Computed values

Compound	System	Theory	Remark	Result
monoclinic HfO2(010) sandwiched between W(110) electrodes with 5.6 additional O atoms/nm²	added O atom (bonded to 5 W at 1.96 to 2.32 Å; 3.5 Å into the electrode from the electrode's outer plane) at interstitial O (3.5 Å into the electrode from the electrode's outer plane) in a stack	r²SCAN ΔSCF	atoms' shifts narrowly missed their lab check; one small model of the interface	core-level O 1s binding energy (from the Fermi level, calibrated to one measured line) 532.22 eV
amorphous SiO2 surface at a coverage of 4.1 OH per nm²	O atom (in C7H6O; bonded to C, and to Si of the surface; accepting an H bond from O) of reacted benzaldehyde (inserted into a surface Si-O bond), coverage 0.69 per nm²	PBEsol ΔSCF on r²SCAN+rVV10 geometries	its lab check passed, but had no case like this; one small patch, and a learned potential made the glass; the surface is metastable, as it has a lower form; other products may be lower	core-level O 1s binding energy (from the vacuum level of the adsorbate-free surface, calibrated to one measured line) 538.45 eV; core-level O 1s binding-energy shift (relative to the substrate's own line) 0.29 eV
Si(100)-(2×1), with one OH and one H on each dimer, and every OH on the same side of the row	surface O atom (bonded to H and Si, and to Mo of the adsorbate; donating an H bond to O; level with the adsorbate-free surface's top heavy atom) beside intact adsorbed MoO2Cl2, coverage 0.85 per nm²	HSE06 ΔSCF on r²SCAN+rVV10 geometries	its lab check passed, but had no case like this; at best metastable, as a reacted form is lower	core-level O 1s binding energy (from the vacuum level of the adsorbate-free surface, calibrated to one measured line) 537.31 eV
RuAl(110) (clean surface)	O atom (in C4H10AlO; bonded to C and Al, and to Al of the surface) of reacted AlMe2(OiPr) (split into C4H10AlO (on Al and Ru) and CH3 (on Ru)), coverage 1.00 per nm²	RPBE ΔSCF on r²SCAN+rVV10 geometries	its lab check passed, but had no case like this; other products may be lower	core-level O 1s binding energy (from the Fermi level, calibrated to one measured line) 531.47 eV
amorphous Al2O3 surface at a coverage of 7.2 OH per nm²	surface O atom (bonded to H and Al, and to Al of the adsorbate; 0.1 Å below the adsorbate-free surface's top heavy atom) beside intact adsorbed AlMe3, coverage 0.90 per nm²	r²SCAN ΔSCF on r²SCAN+rVV10 geometries	its lab check passed, but had no case like this; one small patch, and a learned potential made the glass; the surface is metastable, as it has a lower form; at best metastable, as a reacted form is lower; a bond of the surface opens	core-level O 1s binding energy (from the vacuum level of the adsorbate-free surface, calibrated to one measured line) 537.63 eV; core-level O 1s binding-energy shift (relative to the substrate's own line) 1.60 eV; initial-state part of the O 1s shift (relative to the substrate's own line) 0.71 eV; final-state (screening) part of the O 1s shift (relative to the substrate's own line) 0.89 eV
clean Ge(100)-p(2×2) surface with asymmetric dimers	O atom (in ClMoO2; bonded to Mo) of the adsorbed product of the step MoO2Cl2 → MoO2Cl* + Cl*, coverage 0.78 per nm²	HSE06 ΔSCF on r²SCAN+rVV10 geometries	its lab check passed, but had no case like this; the product may have lower forms; less sure, as electrons probably drifted into a level that the hole pulls down	core-level O 1s binding energy (from the vacuum level of the adsorbate-free surface, calibrated to one measured line) 535.50 eV
hydroxylated anatase TiO2(001), with 4.7 terminal OH per nm²	surface O atom (bonded to Ti, and to Ti of the adsorbate; 0.3 Å below the adsorbate-free surface's top heavy atom) beside the adsorbed product of the step O-Ti(OiPr)3* + O3 → O-Ti(OiPr)2(OCMe2-OOOH)* (earlier: Ti(OiPr)4 binds at O-H and loses OiPr as iPrOH), coverage 0.78 per nm²	r²SCAN ΔSCF on r²SCAN+rVV10 geometries	its lab check passed, but had no case like this; the real surface's full reconstruction is left out; the product may have lower forms	core-level O 1s binding energy (from the vacuum level of the adsorbate-free surface, calibrated to one measured line) 535.42 eV; core-level O 1s binding-energy shift (relative to the substrate's own line) -0.24 eV; initial-state part of the O 1s shift (relative to the substrate's own line) -0.47 eV; final-state (screening) part of the O 1s shift (relative to the substrate's own line) 0.23 eV
metal-insulator-metal stack (amorphous HfO2, TiN(001) electrodes)	O atom (bonded to 3 Hf at 2.15 to 2.21 Å and 1 Ti at 2.21 Å; 2.2 Å into the amorphous HfO2 from the electrode's outer plane) in a stack	PBEsol ΔSCF on r²SCAN geometries	atoms' shifts narrowly missed their lab check; one small model of the interface; the stack has a lower, rebuilt form; the oxide's binding energies are probably too high	core-level O 1s binding energy (from the Fermi level, calibrated to one measured line) 531.47 eV